Calculated properties

LDA run on IrLiCs2C6N6 (space group Fm-3m, no. 225), rubidium incorporated on the cesium sublattice (RbCs), 1/4 substitution (remark: doubtful: it includes the strain energy of another functional's geometry) finished: substitution energy = 0.48 eV
PBE run on γ-CuTi, neutral antisite titanium on the copper sublattice (TiCu), 32 atoms per supercell finished: density of states within about 0.4 eV of the Fermi level = 0.796 states/eV per atom
PET-OMAD-S (machine-learned potential) run on VTaC2 (space group P4/mmm, no. 123) finished: volume = 10.0 Å³/atom
vdW-DF-cx run on Li2RuSb2 (space group Cmcm), Sn substituting for Sb, 25% Sn finished: density of states within about 0.4 eV of the Fermi level = 0.579 states/eV per atom
r2SCAN run on AlVO3 (space group R-3, no. 148), (0001) face, 18.2 Å thick finished: theoretical band gap = 0.00 eV
PET-OMAD-S (machine-learned potential) run on ordered AgCl0.6I0.4 (space group Immm, no. 71) finished: formation energy = -0.35 eV/atom
PBE run on AlSc2N3 (space group P-3m1, no. 164), neutral aluminum-site vacancy (VAl), 48-atom supercell, elemental reference states finished: formation energy = 7.72 eV
PET-OMat-S (machine-learned potential) run on Bi2SnZn (space group R3m, no. 160), (11-20) face, 4.6 Å thick finished: surface energy = 0.28 J/m2
rev-vdW-DF2 run on ε-molybdic oxide, atomically thin sheet, 2L finished: cleavage energy = 0.28 J/m2
r²SCAN+D3(BJ) run on ordered PtSe1.5Te0.5 (space group P3m1, no. 156), iodine incorporated on the selenium sublattice (ISe) (site 2 of 3), x_I = 8.33% finished: density of states within about 0.4 eV of the Fermi level = 0.362 states/eV per atom
PBE+D3(BJ) run on ordered In0.25Ga0.5Al0.25As (space group R3m, no. 160), neutral indium-site vacancy (VIn), 32-atom supercell, elemental reference states (remark: doubtful: it includes the strain energy of another functional's geometry) finished: formation energy = 2.98 eV
WC run on Fe3Al (space group Fm-3m) (remark: doubtful: the average over energy may be far from the value at the Fermi level itself, and can even change the other way) finished: density of states within about 0.4 eV of the Fermi level = 1.063 states/eV per atom, spin polarisation near the Fermi level = -15.12 %